Calculated properties

crystal & symmetry & case & theory & remark & result \\
\hline
ordered YHf0.5Ti1.5Ir2 & C222 & uniaxial strain ∥ [100]: +1.6%, transverse dimensions constant & PET-OMAD-S (machine-learned potential) & without LO-TO splitting & ω_max(Γ) 312 cm-1 \\
ZrAgAl & P-6m2 & uniaxial strain ε = -1.5% along [0001] & HSE06 & without LO-TO splitting & ω_max(Γ) 300 cm-1 \\
LaPtGa3 & I4mm & - & PET-OMAD-S (machine-learned potential) & - & elastic modulus C44 30.87 GPa; Poisson's ratio νH in the Hill approximation 0.353; vL (polycrystal) 3.754 km s⁻¹; speed of sound (shear waves, polycrystal) 1.791 km s⁻¹; Debye temperature from elastic constants 222.7 K \\
Tl3TeBr & C2/m & +3% biaxial strain in the (100) plane, other dimensions held & HSE06 & - & ⟨dNN⟩ 3.219 Å; shortest bond length from Tl to its first coordination sphere 3.152 Å; longest Tl bond length in the first coordination shell 4.180 Å \\
ordered Zr0.5Ti0.5VSi & P4mm & - & HSE06 & - & formation enthalpy -0.82 eV per atom \\
Rb2Ra2S3 & C2/m & - & HSE06 & - & volume per atom 43.3 Å3/atom \\
Be3MgS3Se & P3m1 & - & BLYP+U & - & volume per atom 17.8 Å3/atom \\
Zr3PtS4Se2Te2 & P1 & - & rev-vdW-DF2 & doubtful: the gap is so narrow that the bands may be inverted & directionally averaged hole effective mass (harmonic mean) 0.436 m₀ \\